Computed values

According to r²SCAN+rVV10, an unsupported 5-cation-layer ZrO2 (-111) slab cleaved from the monoclinic P21/c phase (H2O coverage of 2 per 44 Å² on each side) (remark: not checked against measurements; sensitive to the arrangement of H; the k-mesh can miss a band edge) has an electron affinity from the bulk CBM, averaged over both surfaces of 2.47 eV.

At the transition-state theory on r²SCAN+rVV10 level, bis(ethylcyclopentadienyl)ruthenium adsorbed on a full inhibitor layer of butylphosphonic acid (bound by BuPO3H2 → PC4H10O3* + ½ H2; 5.6 per nm²), less one molecule per cell, on bare TiN(100) surface (1.78 nm² periodic slab model) (remark: not checked against measurements; with estimated vibrations) shows a log10(k_des/s⁻¹) for molecular desorption at 150 °C of 12.0.

According to rev-vdW-DF2, CH3CCHN(CH3)CH3* on Al/Ni-terminated NiAl(110) has a minimum bond length from adsorbed-species carbon to surface aluminum of 2.02 angstrom, a minimum bond length from adsorbed-species carbon to surface nickel of 2.08 angstrom, a minimum bond length from adsorbed-species nitrogen to surface aluminum of 2.07 angstrom, a maximum C–C bond distance in the adsorbate of 1.52 angstrom and a d_max(C-N) within the adsorbate of 1.49 angstrom.

At the r2SCAN meta-GGA level, Zr2PdH2 [I4/mmm] (r2SCAN structure) shows a ballistic conductance per unit area across the (001) plane of 0.745 ×10¹⁵ S/m², a ballistic conductance per unit area across the (100) plane of 0.778 ×10¹⁵ S/m², a ballistic conductance per unit area across the (110) plane of 0.800 ×10¹⁵ S/m², a ballistic conductance per unit area across the (101) plane of 0.791 ×10¹⁵ S/m² and a ballistic conductance per unit area across the (111) plane of 0.810 ×10¹⁵ S/m².

At the r²SCAN with HSE06 band edges + a polaron self-interaction correction level, Zr substituting for In (ZrIn) in ordered In0.125Al0.875N [Cm] (chemically ordered alloy) (remark: less sure for a partly filled d or f shell; the host's gap may be too narrow; this method missed its lab check) shows a (0/+1) charge transition level above the VBM of 4.18 eV and a (0/+1) charge transition level below the CBM of 0.35 eV.

At the CCSD(T)//ωB97X-D3(BJ) level, the gas-phase dissociative ionization e⁻ + TeMe(SH) → Te(SH)⁺ + CH3 + 2 e⁻ (remark: not checked against measurements; a ground state's spin is unsure) shows a thermochemical threshold Eth(0 K) of 10.68 eV.

According to r²SCAN+rVV10, Pca2₁ ZrO2 with 3.12% Ba on cation sites, compensated by vacancies on 1.56% of O sites (biaxially strained (-3%) (111) film, one Zr31BaO63 special quasi-random supercell, monodomain state, direction 1 the long axis and direction 3 the polar axis, with P measured from fluorite) (remark: not checked against measurements) has an elastic constant C11 of 415 GPa, an elastic constant C22 of 359 GPa, an elastic constant C33 of 329 GPa, an elastic constant C23 of 115 GPa, an elastic constant C13 of 130 GPa and an elastic constant C12 of 174 GPa.

According to B3LYP-D4/C-PCM with no outer waters, [Ni(C6H6O7)(H2O)3](aq) (octahedral, triplet, ligand bound by 1 alcohol OH and 2 carboxyl O, protonated at carboxyl O and coordinated alcohol O; ligand, in any protonation state: citrate) has a shortest Ni–ligand bond distance among the carboxyl O donors of 2.018 angstrom, a d_max(Ni–O_carboxyl) of 2.038 angstrom, a bond length from Ni to the ligand's alcohol OH of 2.086 Å, a shortest Ni–O(water) distance of 2.098 angstrom and a max. nickel–water bond length r(Ni–Ow) of 2.106 angstrom.